a-Al2O3/a-InGa3Zn2O8 interface with a nearby oxygen vacancy, site with 1 Ga and 2 Zn neighbors in amorphous InGa3Zn2O8, 2.6 Å away from interface 1 by HSE (remark: one site in one model) → net spin moment (charge state +1) 1 μB, shortest distance across the vacancy, Ga-Zn (charge state +1) 3.06 Å, largest Hirshfeld spin of one atom, on Ga (charge state +1) 0.39 μB
V_O with added H near the a-SiO2/a-InGaZnO4 interface (model 2), 2.1 Å from interface 2 on the amorphous InGaZnO4 side by HSE (remark: one site in one model; the passivant doesn't stay bonded at the defect; its depth differs with its charge) → net spin moment (charge state +3) 0.00 μB, length of the H atom's shortest bond, to O (charge state +3) 0.997 Å, intrinsic atomic orbital (IAO) charge of the H atom (charge state +3) 0.36 e
Re on W's site beside an adatom of H in free-standing monolayer 2H-WSe2 by HSE (remark: the same atoms are lower as another defect; such sites, shapes and spins missed their lab check) → net spin moment (charge +1) 1 μB, distance from the Re atom to its nearest neighbour, Se (charge +1) 2.47 Å, Bader charge of the Re atom (charge +1) 0.62 e, distance from the H atom to its nearest neighbour, Se (charge +1) 1.52 Å, height of the H atom above the sheet's outer atomic plane (charge +1) 1.16 Å, Bader charge of the H atom (charge +1) -0.06 e
substitutional indium (In_Al) near the interface in an amorphous Al2O3-on-InGaZn4O7 stack, both layers amorphous, 5.3 Å deep in the a-Al2O3 layer measured from interface 1, bonded to 4 O by HSE (remark: one site in one model) → net spin moment (charge state 0) 0.00 μB, length of the In atom's shortest bond, to O (charge state 0) 2.013 Å, intrinsic atomic orbital (IAO) charge of the In atom (charge state 0) 1.32 e
Si monovacancy near the interface between SiO2 and Si(111), 0.9 Å into Si from interface 1, site bonded to 1 O and 3 Si by HSE (remark: one site in one model) → net spin moment (charge state -1) 1 μB, shortest distance across the vacancy, O-Si (charge state -1) 1.71 Å, largest Hirshfeld spin of one atom, on Si (charge state -1) 0.29 μB
B adatom on free-standing monolayer 2H-MoS2 by HSE (remark: the same atoms are lower as another defect; such sites, shapes and spins missed their lab check) → net spin moment (charge +2) 1 μB, distance from the B atom to its nearest neighbour, S (charge +2) 1.86 Å, height of the B atom above the sheet's outer atomic plane (charge +2) 0.49 Å, Bader charge of the B atom (charge +2) 1.25 e, net spin moment (charge +1) 0.0 μB, distance from the B atom to its nearest neighbour, S (charge +1) 1.85 Å
a-ZrO2/a-Al2O3 interface with a nearby oxygen vacancy, 1.8 Å deep in the a-ZrO2 layer measured from interface 1, bonded to 4 Zr by HSE (remark: one site in one model) → net spin moment (charge state +1) 1 μB, shortest distance across the vacancy, Zr-Zr (charge state +1) 3.24 Å, largest Hirshfeld spin of one atom, on Zr (charge state +1) 0.56 μB
As vacancy near the interface of Al2O3 on cation-terminated In0.5Ga0.5As(001), at a depth of 1.9 Å in In0.5Ga0.5As from interface 2 with Al2O3, bottom In0.5Ga0.5As(001) face with cation termination, site with bonds to 2 Ga and 2 In by HSE (remark: one site in one model; the defect moves or rebonds away from this site) → net spin moment (charge state -3) 0.00 μB, shortest distance across the vacancy, Ga-In (charge state -3) 2.59 Å
an S vacancy with added 2 F near the interface of amorphous SiO2 on monolayer MoS2, 1.5 Å into the monolayer MoS2 from interface 1 by HSE06+D3(BJ) (remark: one site in one model; the defect moves or rebonds away from this site) → net spin moment (charge state -1) 1 μB, largest Hirshfeld spin of one atom, on Mo (charge state -1) 0.79 μB
SiO2 on strained Si0.75Ge0.25(110), lattice-matched in-plane to Si, Si dangling bond (backed by three Si, a centre of the Pb family) with added H near the interface, within Si0.75Ge0.25, 0.8 Å from interface no. 2 by HSE (remark: one site in one model) → net spin moment (charge state 0) 0.00 μB
an O vacancy near the interface of amorphous Al2O3 on amorphous In3GaZn2O8, 2.8 Å into the amorphous In3GaZn2O8 from interface 2, at a site bonded to 1 Ga + 1 In + 1 Zn by HSE (remark: one site in one model) → net spin moment (charge state +2) 0.00 μB, shortest distance across the vacancy, Zn-In (charge state +2) 3.32 Å
O vacancy close to the o-Hf0.5Zr0.5O2(100)/a-SiO2 heterointerface, d = 4.5 Å from interface 2 into the orthorhombic Hf0.5Zr0.5O2 layer, nearest neighbours 1 Hf, 2 Zr by HSE (remark: one site in one model) → net spin moment (charge state +1) 1 μB, shortest distance across the vacancy, Hf-Zr (charge state +1) 3.61 Å, largest Hirshfeld spin of one atom, on Zr (charge state +1) 0.29 μB
Mg dissolved interstitially in a-Si:H with 10% H, net charge +2, mean of per-cell minimum-energy sites by r²SCAN (remark: a learned potential made the glass) → net spin moment 0 μB
Ge dangling bond (backed by two Ge and one O) with added OH near the interface of Al2O3 on Ge(001), d = 0.8 Å into Ge, interface 1: upper Ge(001)/Al2O3 by HSE (remark: one site in one model; the passivant also bonds to other atoms) → net spin moment (charge state 0) 0.00 μB
Si dangling bond (backed by three N) near the interface of SiO2 on Si3N4 (model 2), 2.3 Å from interface 1 on the amorphous Si3N4 side by HSE (remark: one site in one model) → net spin moment (charge state 0) 1 μB, length of the Si atom's shortest bond, to N (charge state 0) 1.714 Å, intrinsic atomic orbital (IAO) charge of the Si atom (charge state 0) 1.12 e, largest Hirshfeld spin of one atom, on Si (charge state 0) 0.63 μB
interstitial H near the a-HfO2/a-InGaZn4O7 interface, 1.1 Å from interface 1 in a-HfO2, bonded to 1 O for q = +1 and to 1 Hf + 1 Zn for q = -1 by HSE (remark: one site in one model; its depth differs with its charge) → net spin moment (charge state -1) 0.00 μB, length of the H atom's shortest bond, to Zn (charge state -1) 1.642 Å, intrinsic atomic orbital (IAO) charge of the H atom (charge state -1) -0.45 e